Computed values

1. hexagonal InGaO3 in P6_3/mmc: hybrid DFT (HSE06) calculated energy gap 3.3 eV [expt.: InGaO3 (β-Ga2O3 type, C2/m): band gap 3.3 eV (approximate)]
2. tetragonal NaLiBaGeO4 in I-4: hybrid DFT (HSE06) mean atomic volume 14 Å³/atom